Simulation summary

| formula | space group | case | method | remark | result |
|---|---|---|---|---|---|
| Ba2SrY3Ag3Al3 | Imm2 | - | SevenNet-0 (machine-learned potential) | without LO-TO splitting | top zone-centre optical mode 161 cm-1 |
| tetragonal Pb$_{2}$CoO$_{2}$Cl$_{2}$ | I4/mmm | - | v2-sregTM | - | mean density of states in a window of roughly ±0.2 eV centred on E$_{F}$ 0.150 states/eV per atom; spin polarization near the Fermi level -50.44 %; maximum site-projected spin moment 2.329 μ_B |
| rhombohedral Ag$_{6}$Pd | R-3 | - | PBEsol | - | bulk modulus 129 GPa |
| CaOF | C2/m | +2.4% biaxial strain in the (001) plane | HSE06 | - | unit-cell edge length a 6.584 Å; cell length b 4.020 Å; cell parameter along the c axis 6.193 Å; theoretical density 3.074 g/cm³; average nearest-neighbour interatomic distance 2.060 Å; shortest Ca nearest-neighbour distance 2.345 Å |
| trigonal Ge$_{4}$Si$_{5}$C$_{3}$ | P3m1 | (0001) in-plane biaxial strain of +1.6% | LDA | - | mean density of states in a window of roughly ±0.4 eV centred on E$_{F}$ 0.116 states/eV per atom |
| tetragonal Fe$_{2}$ZnAl | I4/mmm | ↑↓↑↓ spin stacking of (110) planes | r2SCAN | - | atomic volume 13 Å^3/atom |
| epsilon-Ti2N | P42/mnm | - | MVS | - | mean density of states in a window of roughly ±0.2 eV centred on E$_{F}$ 0.445 states/eV per atom |
| hexagonal MoTaS$_{2}$Se$_{2}$ | P-6m2 | (0001) in-plane biaxial strain of +1.6% | r2SCAN+D3(BJ) | - | mean density of states in a window of roughly ±0.2 eV centred on E$_{F}$ 0.457 states/eV per atom |
| cubic NaAg$_{3}$HfTe$_{4}$ | P-43m | - | HSE06 | - | unit-cell edge length a 6.678 Å; theoretical density 5.772 g/cm³; average nearest-neighbour interatomic distance 2.800 Å; shortest Te nearest-neighbour distance 2.724 Å; distance from tellurium to the furthest atom in its first coordination sphere 3.060 Å |
| C10H5FN2 | P-1 | - | DD-RSH-CAM | - | calculated minimum direct energy gap 4.581 eV |
| monoclinic SiH$_{4}$ | C2/c | - | rev-vdW-DF2 | - | effective mass of electrons 0.65 m0 |
| orthorhombic CuSbTe | Pmn2$_{1}$ | - | HSE06 | - | calculated bandgap energy 0.0 eV |